{"compound": "gaseous AsH2(NEtMe)", "system": "name: (ethylmethylamino)arsine", "method": "r2SCAN-D4//ωB97X-D3(BJ)", "remark": "not checked against measurements; the ion is at best metastable", "adiabatic ionization energy [eV]": 7.39, "adiabatic electron affinity [eV]": -0.37, "anion vertical detachment energy [eV]": 0.83}
{"compound": "bilayer of WSSe (S-W-Se from the bottom) on MoSSe (S-Mo-Se from the bottom) midway between AbA BaB and AbA CbC stacking", "system": "registry given bottom first, anions in caps, strained to a shared lattice constant a", "method": "optB86b-vdW", "remark": "not checked against measurements; sensitive to the choice of valence shells", "energy relative to AbA BaB stacking [meV per unit cell]": 22.16, "interlayer spacing between the facing atomic planes [Å]": 3.267}
{"compound": "Si-O bond breaking by HF(aq) in SiO2 modeled as a Si(OH)F2-OSiH3 cluster", "system": "explicit solvation by 3 further H2O, 1 mol dm⁻³ etchant, by an associative mechanism", "method": "PBE0-D3(BJ)/SMD//B3LYP-D4", "remark": "this method missed its lab check", "Gibbs energy of the reactant complex relative to the separated reactants (25 °C) [kJ/mol]": 15.2, "Gibbs energy of the first transition state relative to the separated reactants (Si-F forms and 2 H transfers, 25 °C) [kJ/mol]": 38.0, "Gibbs energy of the first intermediate relative to the separated reactants (adduct, 25 °C) [kJ/mol]": 11.2, "Gibbs energy of the second intermediate relative to the separated reactants (adduct, 25 °C) [kJ/mol]": 32.2, "Gibbs energy of the third transition state relative to the separated reactants (Si-O breaks, 25 °C) [kJ/mol]": 34.2, "Gibbs energy of the product complex relative to the separated reactants (25 °C) [kJ/mol]": 22.2}
{"compound": "surface reaction MoI4(ads) + SiCl3(ads) → MoI3(ads) + SiCl3I(ads) on Si-terminated Mo3Si(110)", "method": "r2SCAN+rVV10//rev-vdW-DF2", "remark": "this method puts whole depositions too far uphill; an adsorbed state has a lower form, perhaps behind a barrier", "reaction energy (each species adsorbed separately) [eV]": 0.46}
{"compound": "clean Rh(111)", "system": "C atom (in C2CoNO3; bonded to O and Co, and to Rh of the surface; one of 2 alike) of reacted Co(CO)3(NO) (split into C2CoNO3 (on Rh) and CO (on Rh)), adsorbed at a surface density of 1.01 × 10¹⁴ per cm²", "method": "PBEsol ΔSCF on r2SCAN+rVV10 geometries", "remark": "its lab check passed, but had no case like this; other products may be lower", "core-level C 1s binding energy (from the Fermi level, calibrated to one measured line) [eV]": 285.66}
{"compound": "bimolecular gas-phase insertion step SiCl2 + SiCl(CH3)3 → CH3Si(CH3)2SiCl3", "method": "ωB97M-V//ωB97X-D3(BJ)", "remark": "this method missed its lab check on activation energies", "activation enthalpy at 298 K (from separated reactants, singlet path) [kJ/mol]": 53.1}
{"compound": "molybdenite (molybdenum disulfide)", "space_group": "P63/mmc", "system": "Li(i)", "method": "HSE06 + a hydrogenic model with r2SCAN's band mass", "remark": "a lower state may be missing; this method missed its lab check", "transition level above valence band (+1/0) [eV]": 1.36, "transition level below conduction band (+1/0) [eV]": 0.09}
{"compound": "substitutional Ti impurity at a lattice site 2.5 Å beneath the (110) surface of Cu", "method": "BEEF-vdW on rescaled rev-vdW-DF2 geometries", "remark": "the same calculation in rev-vdW-DF2 missed its lab check on pure metals", "substitution energy (Ti taken from solid Ti, Cu returned to solid Cu) [eV]": 0.06, "segregation energy (from the like site 3.7 Å deep, negative if this site is favored) [eV]": -0.24}